Calculated properties

Formula	Space group	Theory	Result
CuNi3O4	C2/m, No. 12	r2SCAN	computed lowest direct bandgap 1.09 eV
Ta3O7F	Cmmm, No. 65	r2SCAN	computed lowest direct bandgap 3.44 eV
SrMg2Bi2	P-3m1, No. 164	HSE06	computed lowest direct bandgap 1.07 eV
BaCo2(PO4)2	P21/c	r²SCAN+U	computed lowest direct bandgap 3.87 eV
PNH4	P4_1, No. 76	r²SCAN+D4	computed lowest direct bandgap 3.81 eV
Tl2HfF6	P-3m1	HSE06	computed lowest direct bandgap 6.25 eV
BaAg2PbS3	R3m, No. 160	HSE06	computed lowest direct bandgap 1.79 eV; density ρ 6.20 g/cm³
Na2MnIrO6	R3, No. 146	r2SCAN	computed lowest direct bandgap 0.70 eV